| Compound | Symmetry | System | Functional | m<sub>e</sub>* [m_e] |
|---|---|---|---|---|
| MoSeTe | P63mc | at 4 GPa | rev-vdW-DF2 | 0.46 |